Simulation summary

Rb3KZnP2 (R3m, #160) was studied in DFT-LDA (remark: doubtful: it includes the strain energy of another functional's geometry), where its enthalpy of mixing ΔH_mix from the R-3m end members K4ZnP2 and Rb4ZnP2 equals 5.825 meV/atom.